Simulation summary

| compound | theory | remark | minimum adatom–Ru distance at the TS of the lowest-barrier hop [angstrom] | perpendicular height at the transition state for the most favourable hop, referenced to the clean surface's highest atom [angstrom] | Bader charge at the transition state of the lowest-barrier hop [e] | magnitude of the adatom's Hirshfeld spin moment at the transition state of the lowest-barrier hop [Bohr magnetons] |
|---|---|---|---|---|---|---|
| single ruthenium adatom on ruthenium (0001) with tantalum on a quarter of the top-layer lattice sites | r²SCAN+rVV10 | functionals disagree on its spin; the added element's arrangement is assumed | 2.35 | 1.84 | -0.26 | 1.23 |